DFT results

We ran r2SCAN+rVV10 on Ge-doped polar orthorhombic ZrO2 (Pca2₁) with Ge on 6.25% of cation sites (lattice-matched to the polar phase's (001) plane under +3% biaxial strain, own minimum-energy orientation, cation disorder from a single Zr30Ge2O64 SQS) (remark: not checked against measurements) and found that its energy with respect to the monoclinic-phase film is 56.4 meV per formula unit.

When the antipolar Pbca phase of ZrO2 with Gd substituted on 6.25% of the cation sites and 1.56% of the O sites vacant for charge compensation (lattice-matched to the polar phase's (111) plane under +3% biaxial strain, own minimum-energy orientation, cation disorder from a single Zr30Gd2O63 SQS) is calculated with HSE06 on r2SCAN+rVV10 geometries (remark: not checked against measurements), the energy with respect to the monoclinic-phase film is 38.1 meV per formula unit.